Calculated properties

We ran r²SCAN ΔSCF on the Sn_Hf-Sr_Hf complex in monoclinic HfO2 (P21/c, monoclinic) (charge -2, atom: Sr with 7 O at 2.29 to 2.49 Å, part of the defect) (remark: such values missed their lab check, which had only other elements) and found that its Sr 3d core-level shift with respect to Sr_Hf in the -2 charge state is 0.11 eV, its Sr 3d BE shift due to initial-state effects, relative to the Sr-on-Hf defect at q = -2 is 0.10 eV and its final-state contribution to the Sr 3d core-level shift relative to Sr on the Hf site in charge state -2 is 0.01 eV.

When vacancy-mediated migration of Be in cubic NiAl (Pm-3m, cubic) (substitutional on the Ni site, paired with V_Ni) is calculated with DFT-r2SCAN (remark: this method missed its lab check; an upper bound), the activation energy for diffusion with a frozen-in vacancy concentration is 2.59 eV.

When the etch step *Zn + *OH + HF(g) + H2O(g) → *Zn-F + H2O(g) + H2O(g) (HF turning OH into H2O, with H2O as the proton's relay) on hydroxylated wurtzite ZnO(0001), with 5.6 bridging OH per nm² (1.08 nm² cell) is calculated with r²SCAN+rVV10 (remark: the polar slab has an unscreened field), the position of the slab's highest filled level prior to reaction, with the vacuum level set to zero is -4.23 eV and the lowest unoccupied level of the slab relative to the vacuum level before reaction is -2.70 eV.

When a Ga atom (bonded to 5 O at 1.88 to 2.07 Å) in amorphous oxide of Ga and Zn in the atomic ratio 5:1 (pristine, quenched model 5) is calculated with HSE06 on r²SCAN geometries (remark: such values missed their lab check; a learned potential made the glass), the gallium-71 quadrupolar coupling C_Q is 9.5 MHz.

We ran LAK on r²SCAN geometries on a Ga atom (bonded to 4 O; 3.11 Å from the defect) at interstitial H (charge -1; as H on metal; nearest metals Ga at 1.6 Å, Ga at 1.6 Å, Ga at 2.5 Å, Ga at 3.1 Å and Ga at 3.3 Å) in non-crystalline In–Ga–Zn oxide with [In]:[Ga]:[Zn] = 1:4:1 (remark: such values missed their lab check; a learned potential made the glass; usually not the lowest form at this charge; includes a lasting rearrangement of the glass) and found that its gallium-71 quadrupolar coupling C_Q is -25.2 MHz.

When dissolved Ta in RuSi (Pm-3m) (rich limits set by the pure elements or spontaneous vacancies, ignoring other compounds) is calculated with PBEsol on r²SCAN geometries (remark: the same calculation in r2SCAN missed its lab check; may not be converged with the cell's size; this route is in doubt), the activation energy for Si-vacancy-mediated diffusion at equilibrium under Ru-rich conditions, referenced to the most stable site is 4.14 eV and the equilibrium Ea for Si-vacancy-assisted diffusion from the ground-state site, Si-rich is 5.81 eV.

When an O atom (bonded to 4 In; 3.68 Å from the defect) at an O vacancy holding two H (charge +2; as one H on metal and a hydroxyl; the missing O was bonded to 3 In; nearest metals In at 1.9 Å, In at 2.3 Å, In at 2.7 Å, Zn at 3.3 Å and Zn at 3.4 Å) in amorphous In-Zn oxide (In:Zn = 1:1) is calculated with LAK on r²SCAN geometries (remark: such values missed their lab check; a learned potential made the glass; includes a lasting rearrangement of the glass; the sign means little, as η is near 1), the ¹⁷O NMR quadrupolar coupling parameter C_Q is 0.72 MHz.

We ran DD-PBE0 on HSE06 geometries on N on Ge's site next to interstitial O in diamond-cubic Ge (Fd-3m) (at the measured lattice, charge 0, spin 1/2, about C1 symmetry, nucleus: Ge with 3 Ge at 2.45 Å, with the most spin) and found that its spin-up minus spin-down electron count in the atom's Voronoi cell is 0.399 electrons.

When the band of the torsion of OH bonded to Si (one mode per cell) at the reacting site before the step O-HfBr3* + H2S → O-HfBr2(SH)* + HBr (earlier: HfBr4 binds at O-H and loses Br as HBr) on (101)-oriented alpha-cristobalite SiO2 with 4.9 Q3 Si-OH surface sites per nm² (cell area 1.6 nm²) is calculated with DFT-PBEsol (remark: not checked against measurements), the per-cell infrared absorption intensity for light polarized normal to the surface is 1.8 km/mol.

We ran binary-encounter-Bethe (BEB) theory on G0W0 levels//ωB97X-D3(BJ) on gaseous Nb(NtBu)(OH)3 (name: (tert-butylimido)trihydroxoniobium) (remark: not checked against measurements) and found that its Maxwellian electron-impact ionization rate coefficient at Te = 2 eV is 5.1e-16 m³/s, its Maxwellian electron-impact ionization rate coefficient at Te = 3 eV is 4.4e-15 m³/s, its Maxwellian electron-impact ionization rate coefficient at Te = 5 eV is 3e-14 m³/s and its Maxwellian electron-impact ionization rate coefficient at Te = 10 eV is 1.6e-13 m³/s.

We ran DFT (LDA) on layered hexagonal AlN alloyed with Mg and Hf (8.33% and 8.33% of the cation sublattice, respectively), flat layers imposed (in-plane lattice fixed to that of wurtzite (0001) at -1% biaxial strain, one Al40Mg4Hf4N48 special quasirandom structure) (remark: not checked against measurements) and found that its energy difference from the wurtzite film, E − E_film(wurtzite) is 367.7 meV per formula unit.

We ran r²SCAN+rVV10 on a TiN(001)/P4mm-KNbO3(001)/TiN(001) capacitor under short-circuit boundary conditions (17 cation planes thick, ending in KO, rock-salt TiN strained to fit the film, started as one domain, polarity named as it started) (remark: not checked against measurements; the electrode is strained by up to 6.0%; the film split into two opposed domains, so its polarization and field are only means; carriers spilled into the film in r2SCAN+rVV10, so barriers and fields reflect a pinned band edge, not the interface) and found that its out-of-plane zero-field polarization of the structure at the film center is 8.6 μC/cm².